According to GGA-PBE, the (110) α-Sn surface (space group Fd-3m, cubic) (9.4 Å film, hydrogen-capped) has a surface formation energy with respect to the bulk and H2 molecules of 0.473 J m-2.